DFT results

| formula | space group | system | theory | surface energy σ [J/m2] |
|---|---|---|---|---|
| potassium copper sulfide (KCu4S3) | P4/mmm, no. 123 | (101) surface | r2SCAN meta-GGA | 0.36 |